DFT results

10H-SZn, -1.5% biaxial strain in the (11-20) plane
functional: DFT-PBEsol
ε(0): 8.8
experiment: unstrained SZn (zincblende, F-43m): static permittivity 8.1

Mg4SiGeO8 in F-43m
functional: DFT-PBEsol
ε(0): 8.3

Mg2ZnCdO4 in I-4
functional: DFT-PBEsol
ε(0): 8.0

Mg$_3$S$_3$Se$_2$Zn$_2$ in R3m, at 3 GPa
functional: DFT-PBEsol
ε(0): 7.6

K$_2$PtS$_2$ in Cmc2$_1$, at 4 GPa
functional: DFT-PBEsol
ε(0): 8.1

CsF$_3$LiNa in I4mm
functional: DFT-PBEsol
ε(0): 16.4

Rb2ZrCl4Br2 in I4/mmm, on the lattice of Rb2TiCl4Br2
functional: DFT-PBEsol
ε(0): 8.4

LuS$_2$ in C2/m
functional: DFT-r2SCAN
ε(0): 11.3